Computed values

Crystal	Space group	Case	Theory	Formation energy [eV]
SrY4Se5	R-3m	neutral Y vacancy (site 1 of 2), 30-atom cell, from the pure elements	PBEsol	1.16